Simulation summary

TiSi (Cmmm), -0.5% biaxial strain in the (010) plane by PBEsol => lowest zone-center optical phonon frequency (negative if imaginary) 143.3 cm-1
NbW3S8 (P-6m2, #187), -1.2% biaxial strain in the (0001) plane by GFN1-xTB (tight binding) => calculated electronic band gap 0.00 eV
Li2PdP2O7 (Imma, #74) by HSE06@PBE => calculated electronic band gap 2.71 eV
Cd3Ta (I4/mmm, #139), at 8 GPa by PBE => electronic density of states near the Fermi level (within about 0.2 eV) 0.823 states/eV per atom, average vF 3.568 10⁵ m/s
ordered In0.25Ga0.25Al0.5P (R3m, #160), -3% biaxial strain in the (0001) plane, other dimensions held by PBE => calculated lowest direct bandgap 1.476 eV
GeSSe (P3m1, #156) by LDA => atomic volume 20.1 Å³ per atom
GeHfO4 (P321, #150) by LAK (remark: doubtful) => direction-averaged hole mass mh (harmonic mean) 3.395 m_0
GaInPSb (Pmm2), +2% biaxial strain in the (001) plane, other dimensions held by PBE => lowest zone-center optical phonon frequency (negative if imaginary) 59.01 cm-1